According to r2SCAN+rVV10 with HSE06 band edges, carbon replacing phosphorus (C_P) in Sr₂ZnBiP (space group P2₁/m) has an emission linewidth at 300 K for electron capture by the 0 charge state of 0.31 eV.

According to r2SCAN+rVV10 with HSE06 band edges, a vacant phosphorus site (Va_P) in In₃AsP₂ (space group Cc) (Wyckoff site 4a, x = 0.38, y = 0.42, z = 0.13) (remark: further charges may be stable) has a full width at half maximum of the emission band at 300 K for hole capture at charge -1 of 0.27 eV.

At the r2SCAN with HSE06 band edges level, a native oxygen interstitial (Oᵢ) in BaSm₂PtO₅ (space group P4/mbm) (remark: further charges may be stable) shows an emission linewidth at 300 K for electron capture by the 0 charge state of 0.60 eV.

According to r2SCAN with HSE06 band edges, a tin-on-tellurium antisite (Sn_Te) in SrSnTeO₆ (space group P312) (remark: further charges may be stable) has an emission linewidth at 300 K for electron capture by the -1 charge state of 0.66 eV.